First-principles data

crystal & case & method & remark & A(¹¹B) principal value (smallest in magnitude) [MHz] & intermediate-magnitude principal value of the ¹¹B hyperfine tensor [MHz] & largest-magnitude principal value of the ¹¹B hyperfine tensor [MHz] & core contribution to A$_{iso}$(¹¹B) [MHz] \\
\hline
cubic boron nitride & Mn replacing B, charge +1, spin 1/2, about D2d symmetry, nucleus: B with 4 N at 1.56 to 1.57 Å, 3.62 Å from the atom with the most spin, mean of 2 alike & HSE06 & in a test radical the isotropic part was over 25% off the all-electron value & -0.26 & -0.29 & 1.61 & 0.00 \\